r2SCAN run on anatase-type ZrO2, uniaxial [001] strain of +3%, laterally clamped finished: energy difference ΔE with respect to the unstrained lattice = 7.966 meV/atom, σ_uniaxial (tensile > 0) = 6.544 GPa
PBE+D3(BJ) run on Sn4GeS5Se5 [P3m1], (0001)-plane biaxial strain: -4.5%, cell clamped out of plane finished: energy difference ΔE with respect to the unstrained lattice = 50.35 meV/atom, average in-plane stress (tensile positive) = -8.301 GPa
r2SCAN run on CuAu-type CuInS2, ε_[100] = -2%, uniaxial finished: energy difference ΔE with respect to the unstrained lattice = 2.229 meV/atom, σ_uniaxial (tensile > 0) = -1.685 GPa
PET-OMat-S (machine-learned potential) run on MgZn7O8 [Pm], +1.6% uniaxial strain along [010], other dimensions held finished: energy difference ΔE with respect to the unstrained lattice = 1.828 meV/atom, σ_uniaxial (tensile > 0) = 2.965 GPa
SevenNet-l3i5 (machine-learned potential) run on PtCu4 [R-3m], +1.5% biaxial strain in the (0001) plane finished: energy difference ΔE with respect to the unstrained lattice = 5.583 meV/atom, average in-plane stress (tensile positive) = 4.447 GPa
PBE run on InGaO3 [R-3], +3.6% biaxial strain in the (0001) plane, other dimensions held (remark: doubtful) finished: energy difference ΔE with respect to the unstrained lattice = 36.43 meV/atom
PET-OMat-S (machine-learned potential) run on NiAgCu4Al2 [R3m], uniaxial [11-20] strain of +1.6%, laterally clamped finished: energy difference ΔE with respect to the unstrained lattice = 2.201 meV/atom, σ_uniaxial (tensile > 0) = 3.350 GPa
PBE+D3(BJ) run on Bi2Te2S [R-3m], +3.6% equibiaxial strain in (0001) finished: energy difference ΔE with respect to the unstrained lattice = 16.83 meV/atom, average in-plane stress (tensile positive) = 2.378 GPa
PET-OMAD-S (machine-learned potential) run on PbNbO3 [Pm-3m], -1.2% equibiaxial strain in (001) finished: energy difference ΔE with respect to the unstrained lattice = 4.475 meV/atom, average in-plane stress (tensile positive) = -4.628 GPa
PBE run on rocksalt LaSb, +1.5% equibiaxial strain in (001) finished: energy difference ΔE with respect to the unstrained lattice = 6.229 meV/atom, average in-plane stress (tensile positive) = 1.870 GPa
CHGNet 0.3.0 (machine-learned potential) run on LaYAl2S6 [R32], -1.2% biaxial strain in the (0001) plane finished: energy difference ΔE with respect to the unstrained lattice = 2.047 meV/atom, average in-plane stress (tensile positive) = -1.341 GPa
PBEsol run on WMoSi4 [P2], (100)-plane biaxial strain: +1.5%, cell clamped out of plane finished: energy difference ΔE with respect to the unstrained lattice = 10.27 meV/atom, average in-plane stress (tensile positive) = 8.049 GPa
PET-OMat-S (machine-learned potential) run on In3AlN3Sb [Pmm2], sheared by +2.4% between the [100] and [001] axes finished: energy difference ΔE with respect to the unstrained lattice = 1.700 meV/atom, shear component of the stress tensor = 1.157 GPa
PBE run on Zr2GeSiO8 [I-4], +1.6% uniaxial strain along [100] finished: energy difference ΔE with respect to the unstrained lattice = 2.167 meV/atom, σ_uniaxial (tensile > 0) = 4.386 GPa
GFN1-xTB (tight binding) run on In3AlGa2P6 [P31m], -2% equibiaxial strain in (0001) finished: energy difference ΔE with respect to the unstrained lattice = 8.863 meV/atom, average in-plane stress (tensile positive) = -3.027 GPa
MEAM (force field) run on hcp Co [P63/mmc], -1% equibiaxial strain in (0001) finished: energy difference ΔE with respect to the unstrained lattice = 2.665 meV/atom, average in-plane stress (tensile positive) = -3.943 GPa